Relaxed structures from a DFT study of the reaction GaMe3 → GaMe2* + Me* (dissociative adsorption) on bare monoclinic HfO2(-111)

They can include metastable forms, forms that only their symmetry keeps from distorting, and reference structures, such as a clean host or a free molecule. Many lattices were held, and may come from another functional. Learned potentials proposed many of the starting structures, and made any amorphous part.

A slab (3 C, 1 Ga, 9 H, 36 Hf and 72 O atoms), relaxed in r2SCAN+rVV10 with the first 36 atoms held:
121
Lattice="11.8704 0 0 -4.9449 11.0328 0 0 0 25" pbc="T T F"
O 7.924 3.174 6
O 2.319 6.852 6
O -3.286 10.529 6
O 10.59 0.416 6.448
O 4.985 4.093 6.448
O -0.62 7.771 6.448
O 4.385 0.5 6.553
O -1.22 4.177 6.553
O 5.045 7.855 6.553
O 8.164 0.628 6.949
Hf 9.442 2.306 6.904
O 2.559 4.306 6.949
Hf 3.837 5.984 6.904
O -3.046 7.983 6.949
Hf -1.768 9.662 6.904
O 1.771 1.988 7.136
O 8.036 5.665 7.136
O 2.431 9.343 7.136
Hf 3.79 2.556 7.16
Hf -1.815 6.234 7.16
Hf 4.451 9.911 7.16
Hf 6.25 0.095 7.445
Hf 0.579 0.316 7.425
Hf 0.645 3.773 7.445
Hf 6.844 3.994 7.425
Hf 6.91 7.45 7.445
Hf 1.239 7.671 7.425
O 5.826 2.098 7.943
O 0.221 5.776 7.943
O 6.486 9.454 7.943
O -0.571 2.208 8.154
O 5.695 5.886 8.154
O 0.09 9.564 8.154
O 8.513 3.06 8.492
O 2.908 6.738 8.492
O -2.697 10.416 8.492
O 3.738 2.887 9.128
O -1.868 6.573 9.132
O 4.399 10.248 9.131
O 6.635 0.183 9.501
O 1.029 3.859 9.495
O 7.297 7.537 9.499
O 0.228 0.262 9.729
O 6.493 3.939 9.727
O 0.887 7.626 9.734
Hf 5.49 2.025 10.028
Hf -0.124 5.709 10.034
Hf 6.147 9.38 10.028
O 4.215 0.431 10.201
O -1.391 4.108 10.19
O 4.877 7.785 10.191
Hf -0.284 2.245 10.268
Hf 5.983 5.919 10.271
Hf 0.365 9.609 10.303
Hf 8.539 3.537 10.501
Hf 2.934 7.211 10.484
Hf -2.67 10.893 10.499
O 9.644 1.673 10.572
O 4.037 5.352 10.566
O -1.573 9.03 10.582
Hf 8.377 0.088 10.736
Hf 2.767 3.758 10.73
Hf -2.834 7.425 10.749
O 1.759 1.839 11.036
O 8.025 5.511 11.037
O 2.423 9.196 11.039
O 7.221 1.918 11.278
O 1.621 5.603 11.258
O -3.984 9.278 11.273
O 4.522 2.894 11.631
O -1.099 6.555 11.647
O 5.174 10.239 11.638
O -0.263 2.731 12.273
O 6.003 6.388 12.278
O 0.397 10.079 12.319
O 8.82 3.563 12.618
O 3.228 7.26 12.603
O -2.376 10.944 12.639
O 8.036 -0.001 12.822
O 2.423 3.696 12.805
O -3.197 7.341 12.829
Hf 1.399 1.796 13.321
Hf 7.602 1.996 13.333
Hf 7.68 5.455 13.339
Hf 1.999 5.684 13.309
Hf 2.104 9.106 13.253
Hf -3.603 9.355 13.31
O 0.217 0.112 13.608
Hf 4.467 3.245 13.596
O 6.484 3.782 13.626
Hf -1.141 6.901 13.637
O 0.885 7.47 13.552
Hf 5.124 10.579 13.611
O 0.102 5.149 13.836
O 6.358 8.831 13.837
O 5.695 1.46 13.876
Hf -1.194 3.478 13.87
Hf 5.083 7.15 13.869
Hf -0.589 10.863 13.948
O -1.719 8.927 14.124
O 9.47 1.596 14.219
O 3.867 5.288 14.205
O 3.263 1.737 14.265
O -2.337 5.343 14.316
O 3.928 9.031 14.305
O 0.324 2.597 14.765
O 6.595 6.274 14.77
O 1.052 9.899 14.774
H -2.195 10.854 15.874
H 0.301 6.988 15.974
H -1.372 7.59 16.262
Ga 0.336 9.527 16.541
C -1.268 10.871 16.468
C -0.325 7.646 16.59
H 3.907 0.887 16.675
H -1.62 10.451 17.422
H 6.852 0.229 17.573
H -0.299 7.217 17.596
H 2.584 9.64 17.762
C 1.661 10.223 17.811
H 1.299 10.19 18.842

A slab (3 C, 1 Ga, 9 H, 36 Hf and 72 O atoms), relaxed in r2SCAN+rVV10 with the first 36 atoms held:
121
Lattice="11.8704 0 0 -4.9449 11.0328 0 0 0 25" pbc="T T F"
O 7.925 3.174 6
O 2.319 6.852 6
O -3.286 10.529 6
O 10.59 0.415 6.448
O 4.985 4.093 6.448
O -0.62 7.771 6.448
O 4.385 0.5 6.553
O -1.22 4.177 6.553
O 5.045 7.855 6.553
O 8.164 0.628 6.949
Hf 9.442 2.306 6.904
O 2.559 4.306 6.949
Hf 3.837 5.984 6.904
O -3.046 7.983 6.949
Hf -1.768 9.662 6.904
O 1.771 1.988 7.136
O 8.036 5.665 7.136
O 2.431 9.343 7.136
Hf 3.791 2.556 7.16
Hf -1.815 6.234 7.16
Hf 4.451 9.911 7.16
Hf 6.25 0.095 7.445
Hf 0.579 0.316 7.425
Hf 0.645 3.773 7.445
Hf 6.844 3.994 7.425
Hf 6.91 7.45 7.445
Hf 1.239 7.671 7.425
O 5.826 2.099 7.943
O 0.221 5.776 7.943
O 6.486 9.454 7.943
O -0.571 2.208 8.154
O 5.695 5.886 8.154
O 0.089 9.564 8.154
O 8.513 3.061 8.492
O 2.908 6.738 8.492
O -2.697 10.416 8.492
O 3.731 2.874 9.132
O -1.874 6.556 9.129
O 4.406 10.246 9.127
O 6.626 0.187 9.501
O 1.031 3.859 9.501
O 7.294 7.537 9.5
O 0.231 0.259 9.734
O 6.489 3.937 9.721
O 0.883 7.617 9.732
Hf 5.484 2.025 10.028
Hf -0.121 5.707 10.029
Hf 6.15 9.38 10.032
O 4.219 0.424 10.25
O -1.387 4.104 10.201
O 4.884 7.779 10.203
Hf -0.279 2.241 10.271
Hf 5.979 5.913 10.272
Hf 0.356 9.601 10.308
Hf 8.54 3.535 10.495
Hf 2.939 7.202 10.475
O -1.592 9.022 10.544
Hf -2.671 10.879 10.519
O 9.646 1.674 10.564
O 4.03 5.35 10.557
Hf 8.378 0.092 10.719
Hf 2.764 3.752 10.743
Hf -2.846 7.428 10.74
O 8.016 5.505 11.034
O 2.438 9.195 10.989
O 1.767 1.828 11.05
O 7.221 1.921 11.271
O 1.624 5.613 11.272
O -3.992 9.278 11.292
O 4.526 2.911 11.63
O -1.099 6.569 11.629
O 5.17 10.239 11.637
O -0.261 2.706 12.275
O 5.977 6.336 12.297
O 0.358 9.906 12.334
O 8.811 3.563 12.618
O 3.227 7.295 12.622
O -2.394 10.913 12.688
O 2.418 3.693 12.813
O -3.23 7.324 12.807
O 3.085 11.015 12.794
Hf 2.049 9.084 13.167
Hf 1.399 1.775 13.338
Hf 7.592 1.983 13.323
Hf 7.685 5.431 13.329
Hf 1.994 5.684 13.326
Hf -3.611 9.334 13.344
O 0.196 0.095 13.636
Hf 4.463 3.233 13.599
Hf -1.155 6.894 13.602
Hf 5.113 10.591 13.606
O 6.489 3.768 13.654
O 0.881 7.446 13.656
O 5.684 1.453 13.843
O 0.095 5.127 13.808
O 6.291 8.817 13.814
Hf -1.191 3.47 13.862
Hf 5.09 7.107 13.894
Hf -0.6 10.88 14.082
O 9.475 1.583 14.181
O 3.861 5.286 14.216
O -1.746 8.843 14.15
O 3.256 1.749 14.275
O -2.337 5.345 14.314
O 3.845 9.104 14.471
O 0.312 2.588 14.77
O 6.606 6.261 14.778
O 1.222 9.967 14.777
Ga 2.559 9.635 16.097
H 2.174 7.095 16.228
C -1.122 10.757 16.251
H 7.625 1.142 16.416
H -2.185 10.947 16.463
H -0.859 9.792 16.697
H 9.21 0.446 16.783
H 4.378 0.51 16.788
C 8.132 0.287 16.874
C 2.318 7.897 16.96
H 3.173 7.635 17.588
H 1.429 7.917 17.597
H 7.886 0.291 17.939

A slab (3 C, 1 Ga, 9 H, 36 Hf and 72 O atoms), relaxed in r2SCAN+rVV10 with the first 36 atoms held:
121
Lattice="11.8704 0 0 -4.9449 11.0328 0 0 0 25" pbc="T T F"
O 7.925 3.174 6
O 2.319 6.852 6
O -3.286 10.529 6
O 10.59 0.415 6.448
O 4.985 4.093 6.448
O -0.62 7.771 6.448
O 4.385 0.5 6.553
O -1.22 4.177 6.553
O 5.045 7.855 6.553
O 8.164 0.628 6.949
Hf 9.442 2.306 6.904
O 2.559 4.306 6.949
Hf 3.837 5.984 6.904
O -3.046 7.983 6.949
Hf -1.768 9.662 6.904
O 1.771 1.988 7.136
O 8.036 5.665 7.136
O 2.431 9.343 7.136
Hf 3.791 2.556 7.16
Hf -1.815 6.234 7.16
Hf 4.451 9.911 7.16
Hf 6.25 0.095 7.445
Hf 0.579 0.316 7.425
Hf 0.645 3.773 7.445
Hf 6.844 3.994 7.425
Hf 6.91 7.45 7.445
Hf 1.239 7.671 7.425
O 5.826 2.099 7.943
O 0.221 5.776 7.943
O 6.486 9.454 7.943
O -0.571 2.208 8.154
O 5.695 5.886 8.154
O 0.089 9.564 8.154
O 8.513 3.061 8.492
O 2.908 6.738 8.492
O -2.697 10.416 8.492
O 3.731 2.875 9.132
O -1.874 6.558 9.129
O 4.407 10.247 9.127
O 6.626 0.188 9.501
O 1.032 3.859 9.5
O 7.294 7.537 9.5
O 0.231 0.26 9.735
O 6.49 3.937 9.722
O 0.883 7.617 9.733
Hf 5.484 2.025 10.028
Hf -0.121 5.707 10.028
Hf 6.151 9.38 10.032
O 4.219 0.424 10.247
O -1.387 4.105 10.199
O 4.883 7.78 10.201
Hf -0.279 2.242 10.271
Hf 5.979 5.914 10.272
Hf 0.356 9.602 10.308
Hf 8.54 3.536 10.496
Hf 2.938 7.202 10.475
O -1.591 9.022 10.547
Hf -2.671 10.88 10.519
O 9.646 1.674 10.566
O 4.03 5.35 10.558
Hf 8.379 0.092 10.719
Hf 2.764 3.753 10.743
Hf -2.846 7.429 10.739
O 8.016 5.505 11.035
O 2.439 9.196 10.988
O 1.766 1.829 11.051
O 7.221 1.921 11.271
O 1.623 5.612 11.272
O -3.991 9.279 11.291
O 4.525 2.91 11.63
O -1.101 6.565 11.628
O 5.17 10.236 11.638
O -0.261 2.71 12.275
O 5.978 6.342 12.295
O 0.362 9.917 12.333
O 8.813 3.563 12.617
O 3.227 7.295 12.621
O -2.393 10.915 12.688
O 2.417 3.695 12.813
O -3.229 7.326 12.807
O 3.089 11.017 12.795
Hf 2.05 9.087 13.165
Hf 1.399 1.777 13.338
Hf 7.591 1.985 13.322
Hf 7.685 5.434 13.328
Hf 1.993 5.686 13.326
Hf -3.609 9.336 13.344
O 0.195 0.097 13.632
Hf 4.463 3.236 13.598
O 6.488 3.771 13.646
Hf -1.155 6.896 13.6
O 0.878 7.451 13.639
Hf 5.114 10.588 13.607
O 5.686 1.456 13.848
O 0.097 5.132 13.818
O 6.293 8.819 13.816
Hf -1.191 3.473 13.863
Hf 5.088 7.109 13.893
O -1.743 8.844 14.149
Hf -0.599 10.882 14.082
O 9.472 1.586 14.189
O 3.864 5.286 14.212
O 3.256 1.75 14.274
O -2.337 5.346 14.313
O 3.847 9.096 14.471
O 0.312 2.588 14.77
O 6.606 6.263 14.777
O 1.227 9.97 14.778
H 2.08 7.018 16.117
Ga 2.538 9.562 16.106
C -1.14 10.754 16.247
H 8.698 0.81 16.348
H -2.212 10.915 16.44
H -0.86 9.796 16.699
H 4.326 0.522 16.793
C 2.258 7.783 16.88
C 8.127 0.143 16.998
H 7.255 0.694 17.364
H 3.114 7.469 17.483
H 1.38 7.797 17.531
H 3.805 10.923 17.859

A slab (3 C, 1 Ga, 9 H, 36 Hf and 72 O atoms), relaxed in r2SCAN+rVV10 with the first 36 atoms held:
121
Lattice="11.8704 0 0 -4.9449 11.0328 0 0 0 25" pbc="T T F"
O 7.925 3.174 6
O 2.319 6.852 6
O -3.286 10.529 6
O 10.59 0.415 6.448
O 4.985 4.093 6.448
O -0.62 7.771 6.448
O 4.385 0.5 6.553
O -1.22 4.177 6.553
O 5.045 7.855 6.553
O 8.164 0.628 6.949
Hf 9.442 2.306 6.904
O 2.559 4.306 6.949
Hf 3.837 5.984 6.904
O -3.046 7.983 6.949
Hf -1.768 9.662 6.904
O 1.771 1.988 7.136
O 8.036 5.665 7.136
O 2.431 9.343 7.136
Hf 3.791 2.556 7.16
Hf -1.815 6.234 7.16
Hf 4.451 9.911 7.16
Hf 6.25 0.095 7.445
Hf 0.579 0.316 7.425
Hf 0.645 3.773 7.445
Hf 6.844 3.994 7.425
Hf 6.91 7.45 7.445
Hf 1.239 7.671 7.425
O 5.826 2.099 7.943
O 0.221 5.776 7.943
O 6.486 9.454 7.943
O -0.571 2.208 8.154
O 5.695 5.886 8.154
O 0.089 9.564 8.154
O 8.513 3.061 8.492
O 2.908 6.738 8.492
O -2.697 10.416 8.492
O 3.732 2.873 9.13
O -1.873 6.559 9.136
O 4.404 10.247 9.127
O 6.63 0.183 9.501
O 1.026 3.86 9.497
O 7.297 7.537 9.502
O 0.23 0.258 9.73
O 6.489 3.937 9.723
O 0.889 7.622 9.736
Hf 5.489 2.022 10.028
Hf -0.125 5.708 10.036
Hf 6.151 9.379 10.028
O 4.225 0.423 10.248
O -1.389 4.109 10.214
O 4.88 7.783 10.206
Hf -0.282 2.239 10.267
Hf 5.98 5.916 10.27
Hf 0.364 9.601 10.322
Hf 8.536 3.534 10.5
Hf 2.932 7.205 10.476
Hf -2.667 10.885 10.508
O 9.641 1.674 10.557
O 4.028 5.352 10.559
O -1.587 9.026 10.55
Hf 8.378 0.089 10.723
Hf 2.764 3.753 10.731
Hf -2.834 7.426 10.753
O 1.761 1.834 11.037
O 8.013 5.506 11.04
O 2.457 9.196 11.012
O 7.218 1.914 11.275
O 1.614 5.605 11.269
O -3.983 9.276 11.283
O 4.526 2.907 11.626
O 5.179 10.252 11.631
O -1.073 6.592 11.658
O -0.279 2.678 12.275
O 5.969 6.358 12.286
O 0.392 9.906 12.34
O 8.803 3.552 12.614
O 3.148 7.267 12.613
O -2.386 10.943 12.665
O 2.411 3.686 12.798
O -3.227 7.308 12.823
O 3.072 11.016 12.814
Hf 2.112 9.121 13.222
Hf 1.395 1.781 13.332
Hf 7.587 1.98 13.332
Hf 7.655 5.437 13.336
Hf 1.998 5.654 13.323
Hf -3.597 9.344 13.322
O 0.217 0.097 13.636
Hf 4.464 3.234 13.592
Hf 5.136 10.575 13.601
O 6.481 3.76 13.656
Hf -1.188 6.865 13.651
O 0.072 5.122 13.761
O 6.358 8.812 13.823
O 5.691 1.421 13.861
Hf -1.209 3.452 13.857
Hf 5.075 7.147 13.877
O 0.933 7.432 13.891
Hf -0.647 10.877 14.048
O -1.717 8.864 14.059
O 9.458 1.578 14.211
O 3.862 5.271 14.192
O 3.25 1.772 14.262
O -2.365 5.318 14.321
O 3.942 9.038 14.276
O 0.311 2.601 14.767
O 6.58 6.271 14.775
O 1.046 9.823 14.854
Ga 0.87 8.208 15.836
H -1.744 7.637 16.158
C -1.401 10.803 16.172
H -2.49 10.969 16.234
H 2.984 6.81 16.335
H -0.667 6.214 16.383
C -0.763 7.302 16.503
H 3.986 0.623 16.707
H 3.276 8.523 16.701
C 2.54 7.721 16.757
H -1.188 9.901 16.753
H -0.763 7.466 17.586
H 2.329 7.501 17.807

A slab (3 C, 1 Ga, 9 H, 36 Hf and 72 O atoms), relaxed in r2SCAN+rVV10 with the first 36 atoms held:
121
Lattice="11.8704 0 0 -4.9449 11.0328 0 0 0 25" pbc="T T F"
O 7.924 3.174 6
O 2.319 6.852 6
O -3.286 10.529 6
O 10.59 0.416 6.448
O 4.985 4.093 6.448
O -0.62 7.771 6.448
O 4.385 0.5 6.553
O -1.22 4.177 6.553
O 5.045 7.855 6.553
O 8.164 0.628 6.949
Hf 9.442 2.306 6.904
O 2.559 4.306 6.949
Hf 3.837 5.984 6.904
O -3.046 7.983 6.949
Hf -1.768 9.662 6.904
O 1.771 1.988 7.136
O 8.036 5.665 7.136
O 2.431 9.343 7.136
Hf 3.79 2.556 7.16
Hf -1.815 6.234 7.16
Hf 4.451 9.911 7.16
Hf 6.25 0.095 7.445
Hf 0.579 0.316 7.425
Hf 0.645 3.773 7.445
Hf 6.844 3.994 7.425
Hf 6.91 7.45 7.445
Hf 1.239 7.671 7.425
O 5.826 2.098 7.943
O 0.221 5.776 7.943
O 6.486 9.454 7.943
O -0.571 2.208 8.154
O 5.695 5.886 8.154
O 0.09 9.564 8.154
O 8.513 3.06 8.492
O 2.908 6.738 8.492
O -2.697 10.416 8.492
O 3.731 2.876 9.132
O -1.873 6.559 9.129
O 4.407 10.248 9.127
O 6.626 0.188 9.501
O 1.032 3.859 9.5
O 7.294 7.537 9.5
O 0.231 0.26 9.736
O 6.49 3.937 9.722
O 0.884 7.617 9.733
Hf 5.484 2.025 10.028
Hf -0.12 5.707 10.029
Hf 6.15 9.38 10.032
O 4.219 0.425 10.248
O -1.387 4.105 10.2
O 4.883 7.78 10.201
Hf -0.279 2.242 10.271
Hf 5.98 5.913 10.272
Hf 0.356 9.603 10.307
Hf 8.54 3.536 10.496
Hf 2.938 7.202 10.476
O -1.59 9.023 10.55
Hf -2.671 10.88 10.52
O 9.648 1.674 10.568
O 4.031 5.35 10.56
Hf 8.379 0.093 10.719
Hf 2.764 3.754 10.745
Hf -2.845 7.429 10.739
O 8.017 5.505 11.035
O 2.438 9.196 10.988
O 1.766 1.829 11.052
O 7.221 1.921 11.27
O 1.622 5.612 11.275
O -3.991 9.278 11.291
O 4.524 2.909 11.63
O -1.101 6.565 11.628
O 5.17 10.234 11.639
O -0.261 2.712 12.275
O 5.981 6.347 12.292
O 0.363 9.92 12.333
O 8.815 3.562 12.618
O 3.227 7.293 12.619
O -2.391 10.915 12.688
O 2.417 3.696 12.815
O -3.228 7.326 12.808
O 3.091 11.018 12.794
Hf 2.052 9.089 13.162
Hf 1.401 1.778 13.338
Hf 7.592 1.985 13.322
Hf 7.686 5.435 13.329
Hf 1.993 5.688 13.331
Hf -3.607 9.336 13.344
O 0.195 0.099 13.626
Hf 4.464 3.237 13.598
O 6.488 3.773 13.641
Hf -1.155 6.896 13.6
O 0.879 7.453 13.639
Hf 5.116 10.589 13.608
O 0.096 5.133 13.821
O 6.296 8.822 13.821
O 5.689 1.46 13.853
Hf -1.191 3.472 13.864
Hf 5.089 7.111 13.89
O -1.74 8.844 14.148
Hf -0.594 10.882 14.082
O 9.469 1.585 14.196
O 3.866 5.287 14.213
O 3.258 1.75 14.274
O -2.338 5.345 14.314
O 3.85 9.088 14.464
O 0.311 2.586 14.77
O 6.604 6.263 14.776
O 1.236 9.975 14.777
Ga 2.536 9.497 16.099
C -1.144 10.751 16.245
H 2.769 6.92 16.258
H 8.617 0.769 16.37
H -2.22 10.899 16.424
H 1.115 7.444 16.614
H -0.86 9.797 16.703
H 4.307 0.526 16.796
C 2.17 7.686 16.768
C 8.178 0.025 17.038
H 7.351 0.5 17.575
H 2.388 7.596 17.835
H 3.989 10.771 17.774
